| crystal | case | method | remark | +2/+1 trap level above the valence band edge of amorphous InGaZnO4 [eV] |
|---|---|---|---|---|
| an O vacancy near the interface of amorphous SiO2 on amorphous InGaZnO4 (model 2) | 4.2 Å into the amorphous InGaZnO4 from interface 1, at a site bonded to 3 Ga | HISS | one site in one model; one charge is only metastable; the glass itself may hold the carrier; includes a wider rearrangement of the stack; not converged with the cell's size; a lower structure may be missing; the same calculation in HSE06 missed its lab check | 4.05 |